Simulation summary

| Crystal | Symmetry | Functional | Mass density [g/cm^3] | Decomposition energy ΔEd (compound minus competing phases) [meV atom⁻¹] | Cohesive energy (E_coh) [eV/atom] | Density of states at the Fermi energy [per eV per atom] |
|---|---|---|---|---|---|---|
| CoIr2S5 | I-4 | r²SCAN+rVV10 | 7.04 | 115 | 4.87 | 0.29 |